Computed values

Compound & Case & Method & O-F distance of the newly formed bond in the product [Å] \\
\hline
low-cristobalite SiO$_{2}$(101) with 4.9 F per nm² & etch step (*O)SiF3 + F2(g) → *OF + SiF4(g) (F2 breaking the last Si-O back bond; once the site has reacted with 2 HF), 1.63 nm² slab cell & r2SCAN+rVV10 & 1.44 \\